Compound  Space group  Method  Remark  Result
ScPdAg  Fmm2  PBEsol  -  volume 17 Å³ per atom
ZrMoS4  Pmmn  rVV10  -  volume 20 Å³ per atom
Pt2Pd3Li  P4/mmm  r2SCAN  -  density of states within about 0.4 eV of the Fermi level 1.111 states/eV per atom; highest zone-centre vibration of the computed cell 431.4 cm⁻¹
SnPb  P4/mmm  PBEsol  doubtful: differences from other cells or methods may come from unequal k-meshes, smearings or other settings  mean linear thermal expansion coefficient at 300 K 24.36 10⁻⁶/K; mean Grüneisen parameter at 300 K 2.581
MgLa2Y  P4/mmm  r2SCAN  -  lowest optical phonon at the zone centre (negative if imaginary) -27.36 cm⁻¹
IrCuZn4Si2  P-6m2  PET-OMAD-S (machine-learned potential)  -  shear modulus (Hill average) 36.75 GPa; Young's modulus (Hill average) 100.6 GPa; elastic constant C11 219.9 GPa; elastic constant C12 152.6 GPa; elastic constant C13 53.32 GPa; elastic constant C33 214.6 GPa
Zr3N2S  P63/mmc  PBEsol  -  bulk modulus 219 GPa
Co7In  Fm-3m  TM  -  volume 12 Å³ per atom